DFT results

Formula & Space group & System & Functional & Remark & Result \\
\hline
beta-Ga$_2$O$_3$ & - & V$_\text{Ga}$–Mg$_\text{Ga}$ pair, first Ga site 4-coordinate by O, mean 1.84 Å, second Ga site 4-coordinate by O, mean 1.84 Å, spin-only moments 2 μB (charge +2) and 1 μB (charge +1) & hybrid DFT (HSE06) & the same atoms are lower as another defect; from an extrapolated curve; such values missed their lab check & reorganization energy in charge state +2, from the optimized geometry of charge state +1 1.22 eV; S$_{HR}$ in charge state +2, from the geometry of charge state +1 30 \\
alpha-quartz SiO2 & P3221 & vacancy of Si next to interstitial H, net spin 2 μB at charge +1 and 1 μB at charge 0 & DFT (r2SCAN) & such values missed their lab check & reorganization energy in charge state 0, from the optimized geometry of charge state +1 4.04 eV \\
α-Al2O3 & R-3c & Te on O's site, net spin 0 μB at charge 0 and 1 μB at charge -1 & HISS & one charge is never the lowest (negative U); from an extrapolated curve; such values missed their lab check & reorganization energy in charge state -1, from the optimized geometry of charge state 0 3.52 eV \\
rutile SnO2 & P42/mnm & Tc on Sn's site, net spin 1 μB at charge +2 and 2 μB at charge +1 & HISS & such values missed their lab check & reorganization energy in charge state +2, from the optimized geometry of charge state +1 0.90 eV; S$_{HR}$ in charge state +2, from the geometry of charge state +1 16; energy of the effective phonon mode at charge +2, 1D configuration coordinate for the +2/+1 transition 48 meV; reorganization energy in charge state +1, from the optimized geometry of charge state +2 0.89 eV; S$_{HR}$ in charge state +1, from the geometry of charge state +2 16; energy of the effective phonon mode at charge +1, 1D configuration coordinate for the +2/+1 transition 48 meV \\
zinc-blende InP & F-43m & Ru on In's site, net spin 0 μB at charge +1 and 1 μB at charge 0 & DFT (r2SCAN) & such values missed their lab check & reorganization energy in charge state +1, from the optimized geometry of charge state 0 0.16 eV; S$_{HR}$ in charge state +1, from the geometry of charge state 0 9.8; energy of the effective phonon mode at charge +1, 1D configuration coordinate for the +1/0 transition 14 meV; reorganization energy in charge state 0, from the optimized geometry of charge state +1 0.16 eV; S$_{HR}$ in charge state 0, from the geometry of charge state +1 9.7; energy of the effective phonon mode at charge 0, 1D configuration coordinate for the +1/0 transition 14 meV \\
4H-SiC & - & H$_\text{i}$–Si$_\text{C}$ pair, C k-site, spin moment 0 μB at q = +1, 1 μB at q = 0, not the ground-state structure at q = 0 but a metastable one & DD-r2SCAN & one charge is never the lowest (negative U); such values missed their lab check & reorganization energy in charge state +1, from the optimized geometry of charge state 0 0.77 eV; S$_{HR}$ in charge state +1, from the geometry of charge state 0 8.3; energy of the effective phonon mode at charge +1, 1D configuration coordinate for the +1/0 transition 89 meV; reorganization energy in charge state 0, from the optimized geometry of charge state +1 0.58 eV; S$_{HR}$ in charge state 0, from the geometry of charge state +1 8.2; energy of the effective phonon mode at charge 0, 1D configuration coordinate for the +1/0 transition 66 meV \\
β-Si$_3$N$_4$ & - & H$_\text{i}$–V$_\text{N}$ pair, 3-coordinate N site, mean N–Si bond length 1.74 Å, spin-only moments 1 μB (charge -1) and 0 μB (charge -2), charge -1 in a higher-lying local minimum & DFT (r2SCAN) & one charge is never the lowest (negative U); such values missed their lab check & reorganization energy in charge state -1, from the optimized geometry of charge state -2 0.95 eV; S$_{HR}$ in charge state -1, from the geometry of charge state -2 18; energy of the effective phonon mode at charge -1, 1D configuration coordinate for the -1/-2 transition 46 meV; reorganization energy in charge state -2, from the optimized geometry of charge state -1 1.02 eV; S$_{HR}$ in charge state -2, from the geometry of charge state -1 17; energy of the effective phonon mode at charge -2, 1D configuration coordinate for the -1/-2 transition 53 meV \\
Cu2O & Pn-3m & interstitial H, net spin 0 μB at charge +1 and 1 μB at charge 0, in a metastable form at charge +1 & DD-r2SCAN & such values missed their lab check & reorganization energy in charge state +1, from the optimized geometry of charge state 0 0.11 eV; S$_{HR}$ in charge state +1, from the geometry of charge state 0 5.2; energy of the effective phonon mode at charge +1, 1D configuration coordinate for the +1/0 transition 17 meV; reorganization energy in charge state 0, from the optimized geometry of charge state +1 0.12 eV; S$_{HR}$ in charge state 0, from the geometry of charge state +1 5.5; energy of the effective phonon mode at charge 0, 1D configuration coordinate for the +1/0 transition 17 meV \\